Computed values

Q: What does r²SCAN+rVV10 give for GaN (wurtzite), Sc content 41.7% of cation sites (film orientation (0001), -3% biaxial strain, single quasi-random Ga$_{28}$Sc$_{20}$N$_{48}$ supercell, mono-domain) (remark: this method missed its lab check)?
A: The piezoelectric constant d33,f of a clamped film (along its normal) is 3.23 pm/V.